First-principles data

r²SCAN + spin-orbit coupling gives Cr5As (space group C2/m, #12) a magnetic anisotropy constant of 0.062 MJ/m³ and a magnetic anisotropy energy of 0.0065 meV per magnetic atom.

r²SCAN + spin-orbit coupling predicts that La2Co3Sn (space group R-3m, #166) has a magnetic anisotropy constant of -0.86 MJ/m³ and a magnetic anisotropy energy of -0.22 meV per magnetic atom.

r²SCAN + spin-orbit coupling gives MgCrRh2 (space group Fm-3m) a magnetic anisotropy constant of -0.18 MJ/m³ and a magnetic anisotropy energy of -0.062 meV per magnetic atom.

r²SCAN + spin-orbit coupling gives Fe2Ni5Cu (space group I4/mmm, #139) a magnetic anisotropy constant of -0.16 MJ/m³ and a magnetic anisotropy energy of -0.013 meV per magnetic atom.

r²SCAN + spin-orbit coupling gives CrTiTe4 (space group C2/m, #12) a magnetic anisotropy constant of 0.055 MJ/m³ and a magnetic anisotropy energy of 0.055 meV per magnetic atom.

r²SCAN + spin-orbit coupling predicts that Zr5VSb2 (space group I4/mcm) has a magnetic anisotropy constant of 0.075 MJ/m³ and a magnetic anisotropy energy of 0.081 meV per magnetic atom.